First-principles data

Compound, Case, Method, Remark, Shortest bond from adsorbate Cl to surface Ga [Å], Shortest bond from adsorbate Si to surface F [Å], Largest Δr(Si–Cl) upon adsorption [Å]
"SiCl4 adsorbed on fluorinated β-Ga2O3(010), with 2.9 terminal F and 8.7 bridging F per nm²", "coverage 0.73 per nm², intact", r2SCAN+rVV10, "the surface is metastable, as it has a lower form; at best metastable, as a reacted form is lower in r2SCAN+rVV10", 2.45, 1.81, 0.144